Simulation summary

rev-vdW-DF2 gives Al in place of one Rh atom 0.2 Å below the Al/Rh-terminated RhAl(110) surface (remark: this method missed its lab check on pure metals; reference state: run without spin, though it may be magnetic) a segregation energy (from the like site 4.3 Å deep, negative if this site is favored) of -1.65 eV.
HSE06 on r2SCAN geometries (VASP) predicts that In-site Ge at the (111) ISF in indium monoantimonide (InSb) (space group F-43m) (charge state +1) (remark: not checked against measurements; uncertain by about 0.005 eV from the potential step across the fault) has a segregation energy (on the site nearest the fault plane, negative if bound, from the side of the polar fault on which the guest's energy is lower) of 0.011 eV and a segregation energy (on the lowest site near the fault, negative if bound, from the side of the polar fault on which the guest's energy is lower) of 0.005 eV.
PBEsol on r2SCAN geometries predicts that He in an interstitial site at the coherent twin boundary with (111) twin plane in boron nitride (BN) (space group F-43m) (ortho-twin, in the 0 charge state) (remark: not checked against measurements) has a segregation energy (on the lowest site in the fault, negative if bound) of -0.709 eV.
r2SCAN predicts that Ge_N at the (10-10) IDB* inversion domain boundary in indium mononitride (InN) (space group P6₃mc) (charge state -1) (remark: not checked against measurements) has a segregation energy (on the site nearest the fault plane, negative if bound) of 0.139 eV and a segregation energy (on the lowest site near the fault, negative if bound) of -0.006 eV.
r2SCAN+rVV10 on rescaled rev-vdW-DF2 geometries predicts that Ni in place of one Co atom 0.9 Å below the Co/Si-terminated CoSi(100) surface (remark: the same calculation in rev-vdW-DF2 missed its lab check on pure metals; the slab may have a lower magnetic state) has a segregation energy (from the like site 4.3 Å deep, negative if this site is favored) of -0.07 eV.
PBEsol on r2SCAN geometries predicts that interstitial Cu at the coherent twin boundary on (111) in CdTe (space group F-43m) (a rotation twin, charge +1) (remark: not checked against measurements) has a segregation energy (on the lowest site in the fault, negative if bound, from the side of the polar fault on which the guest's energy is lower) of -0.048 eV.
RPBE on r2SCAN geometries gives Cu on Ru's site at the I1 stacking fault on (0001) in Ru (space group P63/mmc) (remark: not checked against measurements; the reference site may not be converged) a segregation energy (on the site nearest the fault plane, negative if bound) of -0.247 eV.
BEEF-vdW on rescaled rev-vdW-DF2 geometries gives substitutional Cu at a top-layer Ni site of the Ni-terminated δ-Ni₂Si(100) surface (c > a > b cell setting) (remark: the same calculation in rev-vdW-DF2 missed its lab check on pure metals) a segregation energy (from the like site 4.4 Å deep, negative if this site is favored) of -0.58 eV.
r2SCAN (VASP) gives Au-site Ag at the (111) ISF in gold (Au) (space group Fm-3m) (remark: not checked against measurements) a segregation energy (on the site nearest the fault plane, negative if bound) of 0.002 eV and a segregation energy (on the lowest site near the fault, negative if bound) of -0.001 eV.
r2SCAN (VASP) gives Sb-site P at the (111) ISF in aluminium antimonide (AlSb) (space group F-43m) (charge state 0) (remark: not checked against measurements) a segregation energy (on the site nearest the fault plane, negative if bound) of 0.026 eV and a segregation energy (on the lowest site near the fault, negative if bound) of 0.008 eV.
PBEsol on r2SCAN geometries predicts that S on N's site at the intrinsic stacking fault on (111) in GaN (space group F-43m) (charge +1) (remark: not checked against measurements) has a segregation energy (on the site nearest the fault plane, negative if bound, from the side of the polar fault on which the guest's energy is lower) of 0.147 eV and a segregation energy (on the lowest site near the fault, negative if bound, from the side of the polar fault on which the guest's energy is lower) of -0.020 eV.
r2SCAN+rVV10 on rescaled rev-vdW-DF2 geometries predicts that a single As-for-Ta substitution 0.8 Å under the terminating Si plane of TaSi₂(10-12) (As moves off-site on relaxation) (remark: the same calculation in rev-vdW-DF2 missed its lab check on pure metals; reference state: metastable, as a structure with a displaced host atom lies lower) has a segregation energy (from the like site 4.2 Å deep, negative if this site is favored) of -3.07 eV.
PBEsol on r2SCAN geometries gives Pb replacing Pt at the coherent twin interface with (111) twin plane in platinum (Pt) (space group Fm-3m) (remark: not checked against measurements) a segregation energy (on the site nearest the fault plane, negative if bound) of -0.115 eV.
PBEsol on rescaled r2SCAN geometries (VASP) predicts that Si-site Hf at the (111) ISF in carborundum (SiC) (space group F-43m) (charge state 0) (remark: not checked against measurements) has a segregation energy (on the site nearest the fault plane, negative if bound) of -0.151 eV and a segregation energy (on the lowest site near the fault, negative if bound) of -0.173 eV.
r2SCAN (VASP) predicts that Ga replacing Si at the coherent twin interface with (111) twin plane in elemental silicon (Si) (space group Fd-3m) (net charge 0, dopant plus its carrier, as at high doping levels) (remark: not checked against measurements) has a segregation energy (on the site nearest the fault plane, negative if bound) of -0.061 eV.
r2SCAN predicts that S replacing W at the coherent twin interface with (112) twin plane in wolfram (W) (space group Im-3m) (remark: not checked against measurements; the reference site may not be converged; a lower structure may be missing) has a segregation energy (on the site nearest the fault plane, negative if bound) of -0.251 eV and a segregation energy (on the lowest site near the fault, negative if bound) of -0.759 eV.